Relaxed structures from a DFT study of the step Si2H6(g) → Si2H5* + H* (at two neighbouring top atoms (bare Si and bare Si)) on otherwise H-covered Si(111)

They can include metastable forms, forms that only their symmetry keeps from distorting, and reference structures, such as a clean host or a free molecule. Many lattices were held, and may come from another functional. Learned potentials proposed many of the starting structures, and made any amorphous part.

A slab (22 H and 74 Si atoms), relaxed in r2SCAN+rVV10 with the first 27 atoms held:
96
Lattice="11.5311 0 0 -5.7655 9.9862 0 0 0 27" pbc="T T F"
H 0 0 4.75
H 3.844 0 4.75
H 7.687 0 4.75
H -1.922 3.329 4.75
H 1.922 3.329 4.75
H 5.765 3.329 4.75
H -3.844 6.657 4.75
H 0 6.657 4.75
H 3.844 6.657 4.75
Si 0 0 6.24
Si 3.844 0 6.24
Si 7.687 0 6.24
Si -1.922 3.329 6.24
Si 1.922 3.329 6.24
Si 5.765 3.329 6.24
Si -3.844 6.657 6.24
Si 0 6.657 6.24
Si 3.844 6.657 6.24
Si 0 2.219 7.025
Si 3.844 2.219 7.025
Si 7.687 2.219 7.025
Si -1.922 5.548 7.025
Si 1.922 5.548 7.025
Si 5.766 5.548 7.025
Si -3.844 8.877 7.025
Si 0 8.877 7.025
Si 3.844 8.877 7.025
Si 0 2.219 9.374
Si 3.845 2.22 9.373
Si 7.688 2.219 9.374
Si -1.921 5.547 9.374
Si 1.922 5.548 9.375
Si 5.766 5.547 9.374
Si -3.844 8.875 9.374
Si 0.001 8.876 9.375
Si 3.843 8.876 9.375
Si 1.923 1.109 10.155
Si 5.767 1.109 10.159
Si 9.609 1.109 10.16
Si 0.001 4.438 10.161
Si 3.845 4.439 10.161
Si 7.689 4.438 10.16
Si -1.921 7.765 10.159
Si 1.923 7.766 10.163
Si 5.765 7.766 10.16
Si 1.925 1.109 12.506
Si 5.767 1.109 12.512
Si 9.609 1.11 12.513
Si 0.002 4.437 12.515
Si 3.846 4.438 12.514
Si 7.689 4.437 12.513
Si -1.92 7.764 12.512
Si 1.923 7.765 12.517
Si 5.764 7.765 12.513
Si 0.004 0 13.289
Si -1.919 3.328 13.302
Si 1.925 3.325 13.296
Si 5.768 3.328 13.3
Si -3.844 6.656 13.296
Si 0.001 6.655 13.305
Si 3.844 6.655 13.308
Si -1.92 9.983 13.293
Si 1.922 9.985 13.3
Si 0.009 0.005 15.637
Si 1.927 3.335 15.647
Si -3.843 6.658 15.647
Si -1.921 9.985 15.642
Si 7.688 0 15.653
Si -1.918 3.328 15.656
Si 5.768 3.327 15.652
Si 0.005 6.654 15.66
Si 3.846 6.656 15.665
Si 0.008 2.22 16.412
Si 3.846 2.216 16.409
Si 7.691 2.218 16.417
Si -1.923 5.548 16.416
Si 1.926 5.548 16.444
Si 5.771 5.545 16.418
Si -3.841 8.877 16.408
Si -0.001 8.876 16.413
Si 3.854 8.885 16.401
H 0.011 2.208 17.908
H 3.856 2.196 17.904
H 7.689 2.216 17.913
H 5.776 5.541 17.915
H -1.95 5.551 17.91
H -3.844 8.88 17.904
H -0.014 8.881 17.909
H 3.876 8.913 17.894
Si 1.834 5.367 18.785
H 2.606 4.156 19.184
H 0.411 5.117 19.15
H 1.969 8.434 19.698
H 4.094 7.299 19.911
Si 2.625 7.157 20.07
H 2.329 6.868 21.498

A slab (22 H and 74 Si atoms), relaxed in rev-vdW-DF2 with the first 27 atoms held:
96
Lattice="11.5311 0 0 -5.7655 9.9862 0 0 0 27" pbc="T T F"
H 0 0 4.75
H 3.844 0 4.75
H 7.687 0 4.75
H -1.922 3.329 4.75
H 1.922 3.329 4.75
H 5.765 3.329 4.75
H -3.844 6.657 4.75
H 0 6.657 4.75
H 3.844 6.657 4.75
Si 0 0 6.24
Si 3.844 0 6.24
Si 7.687 0 6.24
Si -1.922 3.329 6.24
Si 1.922 3.329 6.24
Si 5.765 3.329 6.24
Si -3.844 6.657 6.24
Si 0 6.657 6.24
Si 3.844 6.657 6.24
Si 0 2.219 7.025
Si 3.844 2.219 7.025
Si 7.687 2.219 7.025
Si -1.922 5.548 7.025
Si 1.922 5.548 7.025
Si 5.766 5.548 7.025
Si -3.844 8.877 7.025
Si 0 8.877 7.025
Si 3.844 8.877 7.025
Si 0 2.219 9.381
Si 3.845 2.22 9.381
Si 7.688 2.219 9.381
Si -1.922 5.547 9.381
Si 1.922 5.548 9.383
Si 5.766 5.548 9.381
Si -3.844 8.875 9.381
Si 0.001 8.876 9.382
Si 3.843 8.877 9.382
Si 1.924 1.109 10.169
Si 5.767 1.11 10.175
Si 9.609 1.11 10.175
Si 0 4.438 10.177
Si 3.845 4.439 10.177
Si 7.688 4.438 10.176
Si -1.921 7.765 10.175
Si 1.923 7.766 10.179
Si 5.765 7.766 10.175
Si 1.926 1.109 12.526
Si 5.767 1.11 12.535
Si 9.609 1.11 12.535
Si 0.002 4.438 12.538
Si 3.846 4.438 12.537
Si 7.689 4.437 12.537
Si -1.92 7.764 12.535
Si 1.923 7.765 12.541
Si 5.764 7.765 12.535
Si 0.005 0.001 13.317
Si 7.688 0 13.331
Si -1.919 3.328 13.334
Si 1.925 3.324 13.325
Si 5.768 3.328 13.333
Si -3.844 6.657 13.328
Si 0.001 6.656 13.336
Si 3.845 6.655 13.339
Si -1.92 9.984 13.323
Si 0.011 0.007 15.671
Si 3.844 -0.001 15.679
Si 7.688 0.001 15.69
Si -1.918 3.329 15.695
Si 1.927 3.335 15.682
Si 5.768 3.328 15.692
Si -3.843 6.659 15.686
Si 0.005 6.654 15.697
Si 3.846 6.657 15.702
Si 3.856 8.888 16.444
Si 0.009 2.22 16.457
Si 3.846 2.216 16.456
Si 7.691 2.219 16.465
Si -1.923 5.549 16.464
Si 1.927 5.548 16.486
Si 5.771 5.547 16.467
Si -3.842 8.878 16.455
Si -0.001 8.877 16.459
H 3.881 8.922 17.949
H 0.012 2.204 17.966
H 3.855 2.195 17.964
H 7.69 2.216 17.974
H 5.777 5.545 17.977
H -1.946 5.553 17.971
H -3.846 8.883 17.964
H -0.015 8.884 17.968
Si 1.834 5.353 18.835
H 2.622 4.135 19.227
H 0.401 5.091 19.198
H 1.955 8.435 19.733
H 4.105 7.305 19.931
Si 2.628 7.156 20.114
H 2.348 6.873 21.557

A slab (22 H and 74 Si atoms), relaxed in PBEsol with the first 27 atoms held:
96
Lattice="11.5311 0 0 -5.7655 9.9862 0 0 0 27" pbc="T T F"
H 0 0 4.75
H 3.844 0 4.75
H 7.687 0 4.75
H -1.922 3.329 4.75
H 1.922 3.329 4.75
H 5.765 3.329 4.75
H -3.844 6.657 4.75
H 0 6.657 4.75
H 3.844 6.657 4.75
Si 0 0 6.24
Si 3.844 0 6.24
Si 7.687 0 6.24
Si -1.922 3.329 6.24
Si 1.922 3.329 6.24
Si 5.765 3.329 6.24
Si -3.844 6.657 6.24
Si 0 6.657 6.24
Si 3.844 6.657 6.24
Si 0 2.219 7.025
Si 3.844 2.219 7.025
Si 7.687 2.219 7.025
Si -1.922 5.548 7.025
Si 1.922 5.548 7.025
Si 5.766 5.548 7.025
Si -3.844 8.877 7.025
Si 0 8.877 7.025
Si 3.844 8.877 7.025
Si 0 2.22 9.373
Si 3.845 2.22 9.372
Si 7.688 2.219 9.372
Si -1.921 5.548 9.373
Si 1.922 5.548 9.373
Si 5.766 5.548 9.373
Si -3.844 8.876 9.373
Si 0.001 8.876 9.374
Si 3.843 8.877 9.373
Si 1.923 1.109 10.154
Si 5.767 1.11 10.157
Si 9.61 1.11 10.158
Si 0.001 4.439 10.159
Si 3.845 4.439 10.158
Si 7.689 4.438 10.158
Si -1.921 7.766 10.158
Si 1.923 7.766 10.161
Si 5.765 7.766 10.159
Si 1.925 1.109 12.505
Si 5.768 1.11 12.509
Si 9.61 1.111 12.51
Si 0.002 4.438 12.511
Si 3.846 4.439 12.511
Si 7.69 4.438 12.51
Si -1.919 7.765 12.511
Si 1.924 7.766 12.514
Si 5.764 7.765 12.512
Si 0.004 0.001 13.288
Si 7.689 0 13.296
Si -1.919 3.329 13.298
Si 1.925 3.327 13.292
Si 5.768 3.329 13.296
Si -3.842 6.657 13.294
Si 0.003 6.656 13.302
Si 3.844 6.655 13.305
Si -1.919 9.985 13.291
Si 0.008 0.005 15.636
Si 3.846 0.002 15.64
Si 7.689 0.001 15.646
Si -1.917 3.329 15.649
Si 1.927 3.338 15.642
Si 5.77 3.329 15.646
Si -3.839 6.659 15.644
Si 0.008 6.655 15.655
Si 3.847 6.656 15.659
Si 0.009 2.222 16.405
Si 3.847 2.22 16.404
Si 7.692 2.219 16.408
Si -1.919 5.548 16.411
Si 1.928 5.55 16.442
Si 5.773 5.547 16.411
Si -3.84 8.878 16.403
Si 0.001 8.878 16.408
Si 3.852 8.884 16.399
H 0.01 2.213 17.914
H 3.853 2.208 17.913
H 7.69 2.218 17.917
H -1.935 5.548 17.92
H 5.778 5.544 17.921
H -3.842 8.881 17.912
H -0.003 8.884 17.917
H 3.863 8.899 17.908
Si 1.834 5.357 18.782
H 0.397 5.101 19.146
H 2.617 4.134 19.176
H 1.941 8.429 19.701
H 4.101 7.307 19.89
Si 2.622 7.146 20.068
H 2.343 6.85 21.513
